According to r2SCAN meta-GGA, an O atom (bonded to 3 In and 1 Ga; 2.53 Å from the defect) at an O vacancy holding one H (charge -1; as H on metal; the missing O was bonded to 2 Ga and 1 Zn; nearest metals Zn at 1.4 Å, Ga at 1.4 Å, Ga at 2.0 Å, Zn at 3.4 Å and Zn at 3.7 Å) in a-InGaZnO4 (cooling rate 3 K/ps) (remark: such values missed their lab check; a learned potential made the glass; it may ionize in a larger cell; metals trap two of the electrons, and in HSE06 such forms are almost never as stable as charge +1) has a quadrupole coupling C_Q of ¹⁷O of -1.57 MHz and a field-gradient asymmetry η of 0.87.